- Sc2TiZn6 (space group P6/mmm): DFT-r2SCAN interband ε2 (0.5 eV) 24, interband ε2 (0.75 eV) 21, interband ε2 (1 eV) 31, interband ε2 (1.25 eV) 30, interband ε2 (1.5 eV) 24, interband ε2 (2 eV) 14
- Sr2Zn15In2 (space group R-3m): DFT-r2SCAN interband ε2 (3 eV) 13, interband ε2 (5 eV) 3.2
- Ta6NiRu5 (space group Immm): DFT-r2SCAN interband ε2 (0.5 eV) 122, interband ε2 (0.75 eV) 52, interband ε2 (1 eV) 30, interband ε2 (1.25 eV) 22, interband ε2 (1.5 eV) 20, interband ε2 (2 eV) 23
- Mg3Pt4Zr (space group Pmma): DFT-r2SCAN interband ε2 (0.5 eV) 46, interband ε2 (0.75 eV) 56, interband ε2 (1 eV) 54, interband ε2 (1.25 eV) 37, interband ε2 (1.5 eV) 27, interband ε2 (2 eV) 20